Computed values

vdW-DF2 gives Y4AsN3 in Pm-3m (remark: doubtful: the cell and its end members may not have kept one structure) a ΔE_mix vs. Fm-3m YN and Fm-3m YAs of 400.1 meV atom⁻¹.